Simulation summary

compound	case	method	remark	result
R-type WSe2 homobilayer with AbA BcB stacking	biaxial strain of -2%, stacking sequence read from the bottom up, capital letters denote anions	rev-vdW-DF2	not checked against measurements	VBM relative to the vacuum level above -5.245 eV; conduction band minimum relative to the top vacuum level -3.947 eV
a 6-layer stack of WS2 in AbA BcB AbA BcB AbA BcB stacking	sites lettered from the bottom, anions in capitals	rev-vdW-DF2 with spin-orbit coupling	not checked against measurements	valence band edge E_v at the zone centre relative to the vacuum above the top surface -5.367 eV; layer-resolved VBM weight (layer 1, numbered bottom to top) 4 %; layer-resolved VBM weight (layer 2, numbered bottom to top) 18 %; layer-resolved VBM weight (layer 3, numbered bottom to top) 28 %; layer-resolved VBM weight (layer 4, numbered bottom to top) 31 %; layer-resolved VBM weight (layer 5, numbered bottom to top) 16 %
5-layer stack of MoS2 in AbA CaC AcA BaB AbA stacking	atomic planes listed from the bottom, A/B/C for anions and a/b/c for cations	DFT-LDA	not checked against measurements	VBM relative to the vacuum level above -5.358 eV; conduction band minimum relative to the top vacuum level -4.573 eV
4-layer stack of BN in Ab Bc Cb Bc stacking	atomic planes listed from the bottom, A/B/C for anions and a/b/c for cations	HSE06 on r2SCAN+rVV10 geometries	not checked against measurements	VB edge position at K relative to E_vac on the upper side -6.510 eV; layer-resolved VBM weight (layer 1, numbered bottom to top) 100 %; layer-resolved VBM weight (layer 2, numbered bottom to top) 0.00 %; layer-resolved VBM weight (layer 3, numbered bottom to top) 0.00 %; layer-resolved VBM weight (layer 4, numbered bottom to top) 0.00 %; E_CBM at M w.r.t. the vacuum above the top surface -1.017 eV